Calculated properties

Pb4Be2S3Se3 (C2/m); r²SCAN; electron effective mass m*: 0.26 m0
scandium orthoaluminate (R32); PET-OMAD-S (machine-learned potential); VRH shear modulus G: 104.1 GPa; E_Hill: 267.3 GPa; elastic tensor component C11: 369.1 GPa; elastic tensor component C12: 157.1 GPa; elastic tensor component C13: 128.0 GPa; elastic tensor component C33: 304.2 GPa; vs experiment: ScAlO3 (perovskite, Pnma): shear modulus 140 GPa (isotropic aggregate)